First-principles data

the gas-phase dissociative ionization e⁻ + MoCp(NH2)2 → MoCp(NH2) + NH2⁺ + 2 e⁻ was studied in CCSD(T)//ωB97X-D3(BJ) (remark: not checked against measurements; a ground state's spin is unsure), where its thermochemical threshold energy at 0 K equals 14.27 eV.
Within r2SCAN, Mg substituting for Al at the Σ5 (310)[001] symmetric tilt grain boundary in θ-CuAl2 (substituting on the most compressed Al site, one solute atom per 0.91 nm²) (remark: not checked against measurements) is found to have a segregation energy from a substitutional site in bulk CuAl2 (negative if bound) of 0.37 eV.
wurtzite ZnO with 8.33% Na and 8.33% B on the cation sublattice (σ = 0, monodomain, single SQS configuration, Zn40Na4B4O48) was studied in PBEsol (remark: the same calculation in r2SCAN+rVV10 missed its lab check), where its piezoelectric constant d33 equals 14.4 pm/V, its piezoelectric constant d31 equals -6.7 pm/V, its piezoelectric constant d15 equals -12.7 pm/V and its piezoelectric constant d33,f of a clamped film (along c) equals 7.65 pm/V.
An O atom (neighbours Ga at 1.86 Å (which has 4 O), Ga at 1.90 Å (5 O), Ga at 2.02 Å (6 O)) in non-crystalline Ga2O3 (defect-free, melt-quenched sample 8, broadened by 1 eV, energy scale aligned to the experimental peak of ZnO) was studied in r2SCAN with half a core hole (remark: not checked against measurements; a learned potential made the glass), where its peak cross-section of the O K-edge absorption (1st of 3 peaks) equals 1.03 Mb, its peak cross-section of the O K-edge absorption (2nd of 3 peaks) equals 1.48 Mb and its peak cross-section of the O K-edge absorption (3rd of 3 peaks) equals 0.43 Mb.
An O atom (in OH; bonded to H, and to Ga of the surface; accepting an H bond from O) of reacted H2O2 (split into OH (on As) and OH (on Ga)) on pristine In0.5Ga0.5As(110) (adsorbed at an areal density of 0.69/nm²) was studied in r2SCAN ΔSCF on r2SCAN+rVV10 geometries (remark: its lab check passed, but had no case like this; the alloy is an ordered stand-in; other products may be lower), where its core-level O 1s binding energy (from the vacuum level of the adsorbate-free surface, calibrated to one measured line) equals 535.65 eV.
Within PBE0-D3(BJ)/SMD//B3LYP-D4, aqueous Zr-O scission with H2SO4 as the etching species (Zr(OH)3-OZr(OH)3 cluster for ZrO2) (1 M pre-complexed etchant, +3 explicit H2O, new metal-ligand bond forms first) (remark: this method missed its lab check; the change with temperature is unreliable; the metal has fewer neighbors than in many solids, so may react far more easily than its film; the metal may hold too few waters; ωB97M-V's barriers on metals are below measured ones; forms with a further bridge, which can be much lower, were left out) is found to have a log10 of the Eyring rate per bond in s⁻¹ (80 °C, 1 mol/L of preassociated etchant) of 6.1 and a log10 of the Eyring rate per bond in s⁻¹ (160 °C, 1 mol/L of preassociated etchant) of 7.3.
Within r2SCAN ΔSCF on HSE06 geometries, a Si atom (bonded to 3 O at 1.60 to 1.61 Å and 1 N at 1.73 Å; bonded to the added O; 0.8 Å into the amorphous SiO2 from the interface) at an N dangling bond (backed by two Si) with O in place of the N (charge 0; 0.1 Å into the amorphous SiO2 from the interface) in a stack of nitrided SiO2 on Si(110) (remark: atoms' shifts narrowly missed their lab check; one small model of the interface; the frozen core made Si's shifts 12% too large in test molecules) is found to have a core-level Si 2p binding-energy shift (relative to the same atom without the defect) of 0.36 eV.
Within LAK on r2SCAN geometries, GaP (F-43m) with C on 3.12% of the P sites (7.7×10²⁰ cm⁻³) (periodic array of neutral dopants, at the undoped r2SCAN lattice, no spin-orbit coupling) (remark: not checked against measurements) is found to have a Fermi level below the valence band edge (undoped host with as many holes in rigid bands) of 0.208 eV and a density of states at the Fermi level (undoped host with as many holes in rigid bands) of 5.7e+21 per eV per cm³.
The reaction Ga(CH3)2* + H* → GaCH3* + CH4(g) (elimination from an adsorbed fragment; the group's CH3 leaves with the other site's H) at neighbouring atoms of two dimers in one row (Ge-Ga(CH3)2 and Ge-H) on 2×1-reconstructed Si(001) with all other surface sites terminated by H (A_cell = 2.36 nm²) was studied in r2SCAN+rVV10, where its C-H distance at the transition state (a bond that the reaction forms) equals 1.49 Å, its Ga-C distance at the transition state (a bond that the reaction breaks) equals 2.17 Å, its Ge-H distance at the transition state (a bond that the reaction breaks) equals 1.93 Å and its lower bound on the transition state's imaginary frequency equals 1246 cm-1.
Within r2SCAN on r2SCAN+rVV10 geometries, a C atom (in C2H3O2; bonded to 2 O and C) of reacted acetic acid (split into C2H3O2 (on Zn) and H (on O)) on clean wurtzite ZnO(10-10) (adsorbed at an areal density of 0.75/nm²) (remark: other products may be lower) is found to have a Bader charge of C (ground state) of 1.67 e.
A Ga atom (neighbours O at 1.88, 1.95, 1.97 and 2.05 Å; nearest metal Zn at 2.76 Å; 2.64 Å from the defect) with the most spin in its sphere at an O vacancy holding one H (charge 0; as H on metal; the missing O was bonded to 2 Ga and 1 Zn; nearest metals Zn at 1.6 Å, Ga at 2.0 Å, Ga at 2.6 Å, Ga at 3.2 Å and Zn at 3.2 Å) in amorphous gallium zinc oxide with an atomic Ga:Zn ratio of 1:2 was studied in LAK on r2SCAN geometries (remark: a learned potential made the glass; it may ionize in a larger cell; this form is never the stable one in HSE06), where its net s spin on the atom (in its PAW sphere) equals 0.092 electrons, its net p spin on the atom (in its PAW sphere) equals 0.083 electrons and its net d spin on the atom (in its PAW sphere) equals 0.016 electrons.
the reactant-complex minimum on the gas-phase potential energy surface for the protolysis NbBr5 + (CH3)2NNH2 → Nb(CH3N(CH3)NH)Br4 + HBr (spin multiplicity 1) was studied in ωB97X-D3(BJ), where its Nb-Br distance (bond that the reaction breaks) equals 2.48 Å, its Nb-Br Mayer bond order (bond that the reaction breaks) equals 1.14, its H-N distance (bond that the reaction breaks) equals 1.02 Å, its H-N Mayer bond order (bond that the reaction breaks) equals 0.94, its Nb-N distance (bond that the reaction forms) equals 2.37 Å and its Nb-N Mayer bond order (bond that the reaction forms) equals 0.42.